crystal & space group & functional & remark & magnetization M [Bohr magnetons per atom] \\
\hline
Cu$_2$Mg$_{11}$O$_{13}$ & Immm, no. 71 & r²SCAN & the magnetic order is undecided & 0.08 \\
Ir₄BiBa₅O₁₈ & P1 & r²SCAN & the magnetic order is undecided & 0.04 \\
KSrBiHfO$_6$ & F$\bar{4}$3m, no. 216 & r²SCAN & - & 0.00 \\
Y16SnRu15O48 & P-1 & r²SCAN & the magnetic order is undecided & 0.17 \\